| crystal | space group | theory | remark | formation energy [eV/atom] | expt. |
|---|---|---|---|---|---|
| B1-MoN | - | PBE+D2 | doubtful: it includes the strain energy of another functional's geometry | -0.17 | MoN (phase not stated): formation enthalpy -17 kcal/mol |
| tetragonal CdHgS2 | P-4m2 | PET-OMat-S (machine-learned potential) | - | -0.38 | - |
| MgCuAsCl | I-4m2 | DFT (PBEsol) | doubtful: it includes the strain energy of another functional's geometry | -0.44 | - |
| VZn3 | Pm-3m | MACE-MPA-0 (machine-learned potential) | - | -0.03 | - |
| NaLaW2O8 | I-4 | DFT (PBEsol) | doubtful: it includes the strain energy of another functional's geometry | -2.57 | - |
| rhombohedral SnZnSeTe | R3m | DFT (PBEsol) | - | -0.29 | - |
| monoclinic Lu2Si2O7 | C2/m | r²SCAN+rVV10 | - | -3.54 | - |
| orthorhombic Sn8STe7 | Pmmm | DFT (PBEsol) | - | -0.29 | - |
| orthorhombic Ag2In2TeSe3 | Fmm2 | DFT (PBEsol) | - | -0.32 | - |
| rock-salt VN | Fm-3m | vdW-DF | doubtful: it includes the strain energy of another functional's geometry | -1.16 | formation enthalpy -217.1 kJ/mol, or -1.125 eV/atom (cubic, 298 K) |
| monoclinic Gd3FeCo | C2/m | PBE+U | - | -0.05 | - |
| rhombohedral FeCoC2O6 | R-3 | DFT (PBEsol) | doubtful: it includes the strain energy of another functional's geometry | -1.18 | - |